Task: estimate the HISS result for O at an interstitial site in a-InGaZnO4 (at a site where it rests at charge 0 as a peroxide ion, with O bonded to Ga at 1.86 Å, and O bonded to Zn at 2.01 Å, In at 2.15 Å) (remark: a learned potential made the glass; not checked against measurements, and a related check on crystals missed; a single hole may be bound too weakly; one site in one model).
Answer: effective U of the defect -0.96 eV